DFT results

When V3N2 (R-3c) is calculated with r2SCAN, the shear elastic modulus is 137 GPa and the modulus of elasticity is 357 GPa.

When PbVO3 (110) (P4mm) is calculated with r2SCAN, the ionization energy is 4.3 eV.